First-principles data

KAuS (Cmcm), -2.4% uniaxial strain along [001], other dimensions held by PBEsol0 → calculated band-gap energy 3.28 eV
MgSiAs2 (Pna21) by PET-OMat-S (machine-learned potential) → softest optical mode frequency at q = 0 (negative if unstable) 58.03 1/cm
In5Ga3Te8 (C2), +0.75% shear strain between [100] and [010] by r2SCAN meta-GGA → energy difference ΔE with respect to the unstrained lattice 0.084 meV/atom, shear stress σ_s 0.115 GPa
AgCuO4 (Amm2) by DFT-LDA → density of electronic states g(E) within roughly 0.2 eV on either side of the Fermi level 0.695 states/eV per atom
Eu4Fe3B6 (R-3m) by PBE+U → atomic volume 14.7 Å^3/atom
PtPdZn2 (Pmmm) by r2SCAN meta-GGA → Fermi-level density of states 0.188 states/eV per atom, avg. Fermi velocity v_F 11.80 10⁵ m/s
ZrMoN2 (P-6m2) by DFT (PBE) → atomic volume 11.3 Å^3/atom
Hf3NbO8 (P4/mmm) by revPBE (remark: doubtful) → density of electronic states g(E) within roughly 0.4 eV on either side of the Fermi level 0.305 states/eV per atom
10H-SiC (P3m1), +2% uniaxial strain along [0001], other dimensions held by rev-vdW-DF2 → calculated band-gap energy 2.04 eV [measured: unstrained SiC (phase not stated): band gap = 2.86 eV (indirect)]
Fe3CoB4 (Pm) by PET-OMat-S (machine-learned potential) → K_0 262 GPa
Cu2HgSnSe4 (I-4) by r2SCAN meta-GGA → calculated band-gap energy 0.00 eV [measured: Cu2HgSnSe4 (stannite, I-42m): band gap = 0.17 eV (300 K, direct)]
HfVTe4, two-dimensional (2D) nanosheet by DFT-LDA → density of electronic states g(E) within roughly 0.2 eV on either side of the Fermi level 0.566 states/eV per atom, spin polarisation near the Fermi level 55.42 %, largest atomic spin magnetic moment 1.496 Bohr magnetons